{"compound": "9R-BaGeO₃", "method": "r2SCAN meta-GGA", "volume per atom [Å³/atom]": 13}
{"compound": "Ba₂GeP₄", "space_group": "I4̄2d, tetragonal", "method": "r2SCAN meta-GGA", "volume per atom [Å³/atom]": 27}